We ran r2SCAN molecular dynamics on a recoiling W atom in WSe2 (2H polytype, bonded to 6 Se, 150-atom cell at 0 K, at r2SCAN+rVV10's lattice, kicked along [1 -0.71 -0.29 -0.73], 24° from pointing at a bonded neighbour, on a line that passes 1.0 Å from the Se atom 2.3 Å ahead, one trajectory after a recoil of 27.1 eV) and found that its potential energy over the perfect crystal's (at 1062.2 fs) is 12.70 eV.
When Ru impurity in titanium (space group #194) is calculated with PBEsol on r2SCAN geometries (remark: the same calculation in r2SCAN missed its lab check), the equilibrium activation energy of diffusion as an interstitial, from its most stable site is 1.57 eV.
We ran r2SCAN-D4/SMD//B3LYP-D4 with no outer waters on the aqueous conversion of [Ce(C2O4)(H2O)7]⁺ (capped square antiprismatic, doublet, ligand bound by 2 carboxyl O) to [Ce(C2O4)(H2O)5]⁺ (capped trigonal prismatic, doublet, ligand bound by 2 carboxyl O) (balanced by liquid water; ligand, in any protonation state: oxalate) (remark: not checked against measurements; Ce's f orbital was held fixed, which can move it by several kJ/mol) and found that its standard Gibbs energy change at 25 °C is 8.9 kJ/mol.
We ran HSE06 on Mg_Ga near the a-HfO2/a-InGaZnO4 interface (3.1 Å into the a-InGaZnO4 from interface 1) (remark: one site in one model; a metastable level; includes a wider rearrangement of the stack; this method missed its lab check) and found that its transition level above valence band of amorphous InGaZnO4 (0/-1) is 1.22 eV.
We ran r2SCAN on silicon (space group #194) (hexagonal-diamond structure, in tension along [10-10], other stresses relaxed) and found that its transverse strain (perpendicular to the load and to [-12-10], at 15% tensile strain) is -1.8 %, its transverse strain (perpendicular to the load and to [-12-10], at 17.5% tensile strain) is -2.2 %, its transverse strain (perpendicular to the load and to [-12-10], at 20% tensile strain) is -2.7 %, its transverse strain (perpendicular to the load and to [-12-10], at 22.5% tensile strain) is -3.3 %, its transverse strain (perpendicular to the load and to [-12-10], at 25% tensile strain) is -3.8 % and its transverse strain (perpendicular to the load and to [-12-10], at 27.5% tensile strain) is -4.7 %.
We ran r2SCAN+rVV10 on a surface F atom (bonded to Hf; accepting an H bond from O; 1.5 Å below the adsorbate-free surface's top heavy atom) beside intact adsorbed acetic acid on amorphous HfO2 with 6.7 F per nm² (coverage 0.84 per nm²) (remark: one small patch, and a learned potential made the glass; the surface is metastable, as it has a lower form; at best metastable, as a reacted form is lower; a bond of the surface opens) and found that its bond length F-Hf is 1.99 Å and its hydrogen-bond length from H to its acceptor (accepted from O) is 1.56 Å.
We ran PBEsol ΔSCF on HSE06 geometries on an Al atom (bonded to 3 O at 1.75 to 1.77 Å and 1 N at 1.88 Å; bonded to the added N; 1.8 Å into the amorphous Al2O3 from the interface) at an O vacancy with 2 N in place of 2 O beside it (charge +3; spin moment 1 μB; 0.5 Å into the amorphous Al2O3 from the interface) in a stack of a-Al2O3 on a-InGaZnO4 (remark: atoms' shifts narrowly missed their lab check; one small model of the interface; the mean of any spin-split line; includes a wider rearrangement of the stack; an unsure alignment; atoms move off their sites; the frozen core made Al's shifts 12% off in test molecules) and found that its core-level Al 2p binding-energy shift (relative to the same atom without the defect) is 0.51 eV.
We ran r2SCAN+rVV10 on the etch step (*GeH)(*Si)2SiH + H2O2(g) → (*GeH)(*Si)SiH(OH) + *Si(OH) (H2O2 breaking the Si-Si back bond) on Si0.5Ge0.5(100)-2×1 with one H saturating the dangling bond of each dimer atom (central Si, starting bonds to H/Si/Si/Ge = 1.49/2.35/2.36/2.46 Å, dissociation of the 2.36 Å bond, 1.22 nm² per cell) (remark: not checked against measurements; one random arrangement of the alloy) and found that its reaction energy (from the separated reactants to the product) is -4.27 eV.
We ran rev-vdW-DF2 on an ordered monolayer of the thiol C12H10S (R-SH → RS* + ½ H2, R = biphenyl-4-yl) on unmodified tantalum (110) (coverage 5.21 molecules nm⁻², 2 per surface cell) (remark: this kind of calculation missed its lab check; such changes were mostly too negative) and found that its change in work function on coating is -2.11 eV.
We ran PBE0-D3(BJ)/SMD//B3LYP-D4 on the reaction in which ClO⁻ in water oxidizes the silicon–silicon bond of the Si model cluster SiH(SiH3)(OH)-SiH3 (concerted oxidation with 3 additional explicit waters, etchant concentration 1 mol L⁻¹) (remark: this method missed its lab check) and found that its Gibbs energy of the reactant complex relative to the separated reactants (25 °C) is 9.8 kJ/mol, its Gibbs energy of the transition state relative to the separated reactants (2 Si-O bonds form, Si-Si breaks and O-Cl breaks, 25 °C) is 42.8 kJ/mol and its Gibbs energy of the product complex relative to the separated reactants (25 °C) is -464.5 kJ/mol.
We ran PBE0-D3(BJ) on r2SCAN+rVV10 geometries on the reaction Ge-Se + H2 → Ge-H + H-Se of one molecule with one Ge-Se bond in GeSe2 in the amorphous state (local geometry of one site selected for a low transition state: Ge–Se 2.56 Å, Ge–Se–Ge 111°, 2 Se nearest neighbours at the attacked Ge, 2 Ge at the leaving Se) (remark: a learned potential made the glass; the highest of 2 saddles; a higher saddle may lie on the way) and found that its calculated gap of the cell at Γ (at the transition state) is 2.28 eV.
We ran HSE06 ΔSCF on r2SCAN+rVV10 geometries on a Cl atom (bonded to Hf; one of 2 alike) of intact adsorbed HfCl4 on bare β-Si3N4(10-10) (coverage 0.76 per nm²) (remark: its lab check passed, but had no case like this; partly dissociated, with a bond stretched by over 18%; at best metastable, as a reacted form is lower) and found that its core-level Cl 2p3/2 binding energy (from the vacuum level of the adsorbate-free surface, calibrated to one measured line) is 205.12 eV.
We ran RPBE//rev-vdW-DF2 on the surface dissociation step AlHF* + * → AlH* + F* on Al/Ru-terminated RuAl(110) (remark: this method puts whole depositions too far uphill) and found that its reaction energy (each species adsorbed separately) is 1.66 eV.
When a bilayer of GaSe-type Ga2SSe (Se-Ga-Ga-S from the bottom) on SnS2 in AbC AccA stacking (site letters run upward, cations lowercase and anions uppercase, layers constrained to equal in-plane lattice constants) is calculated with LDA (remark: not checked against measurements), the calculated band gap is 0.69 eV.
We ran PBEsol on WC (space group P-6m2) (WC-type structure, in compression along [2-1-10], other stresses relaxed) and found that its true compressive stress (at 0.8% compressive strain) is 5.19 GPa, its true compressive stress (at 2% compressive strain) is 13.6 GPa, its true compressive stress (at 4% compressive strain) is 29.4 GPa, its true compressive stress (at 6% compressive strain) is 47.5 GPa, its true compressive stress (at 8% compressive strain) is 68.6 GPa and its true compressive stress (at 10% compressive strain) is 92.4 GPa.
We ran r2SCAN on interstitial C (C_i) diffusion in Co-Ti compound CoTi (space group #221) (highest TS for 3D diffusion, C coordination: 3 Co + 4 Ti, off-lattice host Co) (remark: run without spin, though r2SCAN and PBEsol would make the crystal ferromagnetic; rough, from a coarse k-mesh) and found that its relaxation volume is 12.8 Å³.
When the reaction Mo((CH3)3CN)2(N(CH3)2)2* → Mo(CH3C(CH2)(CH3)N)((CH3)3CN)(N(CH3)2)2* + H* on Mo(321) precovered with 7.8 H per nm² (1.67 nm² surface supercell) is calculated with harmonic transition-state theory on rev-vdW-DF2 (remark: this method missed its lab check on clean surfaces' barriers; may be too fast, as any rise to the separated fragments isn't counted), the log10 of the forward rate constant in s⁻¹ (200 °C) is 7.8, the log10 of the forward rate constant in s⁻¹ (300 °C) is 8.6, the log10 of the forward rate constant in s⁻¹ (400 °C) is 9.2 and the log10 of the reaction probability per collision from the gas (300 °C, if the layer doesn't block it) is 0.0.
We ran RPBE//rev-vdW-DF2 on the reaction CH3CH(CH3)OH* → CH3CH(CH3)O* + H* on Rh(111) precovered with 6.0 Cl per nm² (1.01 nm² cell) (remark: any barrier to entering the layer is left out) and found that its energy of the transition state relative to the gas-phase reactant is 1.48 eV.
When the complex formed by S incorporated on the N sublattice and a vacancy on the Ga sublattice (S_N–V_Ga) in wurtzite gallium nitride (charge -2, Cs symmetry, local vibrational mode: the 3rd highest of 4, in a phonon gap) is calculated with r2SCAN (remark: its lab check passed, but had no case like this), the isotope shift of the harmonic wavenumber (³⁴S in place of ³²S at the defect's S) is -5.3 cm-1.
We ran PBEsol ΔSCF on r2SCAN+rVV10 geometries on a C atom (bonded to 3 H and N; one of 6 alike) of intact adsorbed ZrCp(NMe2)3 on Ir(111) (clean surface) (coverage 0.98 × 10¹⁴ cm⁻²) (remark: not checked against measurements; at best metastable, as a reacted form is lower) and found that its core-level C 1s binding-energy shift (relative to C bonded to 3 H and N in gaseous ZrCp(NMe2)3, after adding the adsorbate-free surface's work function) is 0.03 eV.
We ran PBEsol at r2SCAN's lattice on the complex formed by N incorporated on the O sublattice and a vacancy on the La sublattice (N_O–V_La) in hexagonal lanthana (charge +1, at a 4-fold site of O, C1 symmetry, local vibrational mode: the 3rd highest of 3) (remark: its lab check passed, but had no case like this) and found that its harmonic wavenumber is 661 cm-1.
When the aqueous cleavage of the Ge-Ge bond of Ge(OH)2-Ge on an edge of a ten-atom cage cut from germanium and capped with H, as on a (100) face (a cluster model of germanium) by OH⁻ (3 further explicit waters, etchant at 1 mol/L, associative path) is calculated with LC-ωPBE-D3(BJ)/SMD//B3LYP-D4 (remark: this method missed its lab check; the change with temperature is unreliable; ωB97M-V's barriers for Ge and SiGe are far above those from measured etch rates), the log10 of the Eyring rate per bond in s⁻¹ (80 °C, 1 mol/L of etchant) is -2.0.
When a single adatom of Nb at a step of type A (square microfacet) on Pt(111) is calculated with transition-state theory on r2SCAN+rVV10 with PBEsol's prefactor (remark: this method missed its lab check on barriers; the adatom is metastable, as it's lower once it enters or rearranges the surface; the slab's magnetism may be an artefact), the rate per path of hopping on the terrace (25 °C) is 4.4e+10 s⁻¹ and the rate per path of hopping on the terrace (100 °C) is 1.1e+11 s⁻¹.
We ran RPBE//r2SCAN+rVV10 on the reaction O-Ti(OEt)3* + H → O-Ti(OEt)2* + EtOH (ligand's removal by a hydrogen atom; following O-H* + Ti(OEt)4 → O-Ti(OEt)3* + EtOH; the grafted Ti is bonded to one O of the surface) on hydroxylated α-cristobalite SiO2(101) (single silanols, 4.9 OH/nm²) (1.63 nm² surface cell) (remark: not checked against measurements) and found that its adsorption energy before reaction (negative if bound) is 0.15 eV, its reaction energy (from the separated reactants to the separated products) is -0.53 eV, its reaction energy (from the separated reactants to the adsorbed products, before desorption) is -0.59 eV and its desorption energy of the gaseous product is 0.06 eV.
We ran r2SCAN+rVV10 on the reaction O-AlMe(OiPr)* + H2O2 → O-Al(OMe)(OiPr)* + H2O (oxidant's insertion; following O-H* + AlMe2(OiPr) → O-AlMe(OiPr)* + CH4; the grafted Al is bonded to one O and one OH of the surface) on hydroxylated α-Al2O3(0001) surface (15.3 bridging OH nm⁻²) (surface cell area 1.37 nm²) (remark: not checked against measurements) and found that its adsorption energy before reaction (negative if bound) is -1.02 eV, its reaction energy (from the separated reactants to the separated products) is -3.98 eV, its reaction energy (from the separated reactants to the adsorbed products, before desorption) is -4.72 eV and its desorption energy of the gaseous product is 0.74 eV.
We ran PBEsol on Fe-doped wurtzite AlN with Fe on 16.7% of cation sites (zero external stress, single Al40Fe8N48 SQS cell, concerted ferroelectric switching via layered hexagonal geometry) (remark: not checked against measurements; an electronic state is unsure) and found that its switching barrier is 135.5 meV per formula unit and its energy of the reversed state relative to the start, with the dopants left in place is 0.0 meV per formula unit.
We ran r2SCAN+rVV10 on one Br atom on free-standing graphene with one divacancy (V2) (at the landing position) and found that its harmonic wavenumber of the guest with the sheet held still (highest mode) is 148 cm-1.
When the complex formed by P on a lattice site and Sn on a lattice site (P_Ge–Sn_Ge) in diamond-cubic germanium (at the measured lattice, charge +1, C3v symmetry, local vibrational mode: the 2nd highest of 2) is calculated with r2SCAN, the share of the mode's kinetic energy (on the defect's P) is 0.81, the share of the mode's kinetic energy (on a Sn 2.57 Å from the defect's P) is 0.06, the share of the mode's kinetic energy (on a Ge 2.41 Å from the defect's P, the highest in share of 3 such) is 0.04, the share of the mode's kinetic energy (on a Ge 2.41 Å from the defect's P, the 2nd highest in share of 3 such) is 0.03, the share of the mode's kinetic energy (on a Ge 2.41 Å from the defect's P, the 3rd highest in share of 3 such) is 0.02 and the angle of the motion from a ⟨111⟩ direction (for the defect's P) is 7 degrees.
When a V_As–2F complex near the Al2O3/Ga-terminated GaAs(001) interface (1.7 Å into GaAs from interface 1 (cation-terminated top (001) face of GaAs, in contact with Al2O3)) is calculated with HSE06 (remark: one site in one model), the net spin moment (charge state 0) is 1 μB and the largest Hirshfeld spin of one atom, on Ga (charge state 0) is 0.44 μB.
We ran a mean-field microkinetic model on optB88-vdW//rev-vdW-DF2 (worse than guessing on published processes) on thermal ALD of CuAl2 on Al/Cu-terminated θ-CuAl2(101) from Cu(P(CH3)3)Cp, then Al(CH3)3, then H2 (doses: 10 Pa for 2 s then 100 Pa for 10 s then 100 Pa for 10 s, with 5 s purges) (remark: this model missed its lab check; the precursor already loosens a ligand as it lands; the model has no sink for the precursor's carbon, so any that stays limits growth; saturation is unsure, as dense layers rebuild the surface; no growth of CuAl2, with solid C favoured; that may be false, as this functional puts deposition too far uphill) and found that its net Al growth per cycle (100 °C) is 0.00 atoms/nm² and its net Cu growth per cycle (100 °C) is 0.077 atoms/nm².
When the complex formed by S on a lattice site and S on a lattice site (S_C–S_C) in diamond (carbon) (charge +2, atom: S with 3 C at 1.67 to 1.68 Å and 1 S at 2.22 Å, part of the defect) is calculated with PBEsol ΔSCF on r2SCAN geometries (remark: such values missed their lab check, which had only other elements; one k-point can split like atoms by about 0.3 eV), the core-level S 2p binding-energy shift (relative to S on C's site at charge +2) is -2.32 eV.
We ran r2SCAN+rVV10 on the band of the antisymmetric C-H stretch of CH3 bonded to N (2 modes per cell) at the reacting site before the step NMe2* → NMe* + CH3* (earlier: NMe2 is adsorbed alone) on Ru(0001) (clean) (1.0 nm² supercell) and found that its mean length of the stretching bonds is 1.098 Å and its Cartesian force constant between the bond's two atoms (along the bond) is 28.5 eV/Å².